Calculated properties

ωB97M-V/SMD//B3LYP-D4 with 12 explicit outer waters and a learned potential's vibrations gives the aqueous conversion of [Ag(C3H3O4)(H2O)3] (tetrahedral, singlet, ligand bound by 1 carboxyl O, protonated at carboxyl O) to [Ag(C3H3O4)(H2O)2] (T-shaped, singlet, ligand bound by 1 carboxyl O, protonated at carboxyl O) (balanced by liquid water; ligand, in any protonation state: malonate) (remark: not checked against measurements; unsure by about 10 kJ/mol) a ΔG°(25 °C) of 17.0 kJ/mol.